t-Hf₀.₅Zr₀.₅O₂:Sr (P42/nmc) with 3.12% Sr on the cation sublattice and 1.56% charge-compensating V_O on the O sublattice, clamped to the polar phase's (001) plane at 0% biaxial strain, in its own lowest orientation, one quasi-random Zr16Hf15SrO63 cell
functional: HSE06 on r²SCAN+rVV10 geometries
remark: not checked against measurements; the tetragonal cell is distorted, and is tetragonal only on average
highest occupied state relative to that of the polar Pca2_1 film (anion alignment): 0.00 eV
conduction band minimum relative to that of the polar Pca21 film (aligned at the anions): 0.47 eV

P21/c monoclinic phase of ZrO₂ with In dopants at 6.25% of cation sites and charge-neutralizing O vacancies at 1.56% of sites, clamped to the polar phase's (111) plane at +2% biaxial strain, in its own lowest orientation, one quasi-random Zr30In2O63 cell
functional: HSE06 on r²SCAN+rVV10 geometries
remark: not checked against measurements
highest occupied state relative to that of the polar Pca2_1 film (anion alignment): -0.18 eV
conduction band minimum relative to that of the polar Pca21 film (aligned at the anions): -0.38 eV

ZrO₂ in the polar orthorhombic phase (space group Pca2_1, No. 29) with uncompensated V_O on 3.12% of O sites, clamped to the polar phase's (001) plane at -2% biaxial strain, in its own lowest orientation, Zr32O62 cell
functional: HSE06 on r²SCAN+rVV10 geometries
remark: not checked against measurements
highest occupied state relative to that of the polar Pca2_1 film (anion alignment): 0.02 eV
conduction band minimum relative to that of the polar Pca21 film (aligned at the anions): -0.07 eV

t-ZrO₂:Gd (P42/nmc) with 12.5% Gd on the cation sublattice and 3.12% charge-compensating V_O on the O sublattice, clamped to the polar phase's (001) plane at 0% biaxial strain, in its own lowest orientation, one quasi-random Zr28Gd4O62 cell
functional: HSE06 on r²SCAN+rVV10 geometries
remark: not checked against measurements; a more distorted form of the stress-free polar phase is lower; the tetragonal cell is distorted, and is tetragonal only on average; 4f levels left out
highest occupied state relative to that of the polar Pca2_1 film (anion alignment): -0.04 eV
conduction band minimum relative to that of the polar Pca21 film (aligned at the anions): 0.43 eV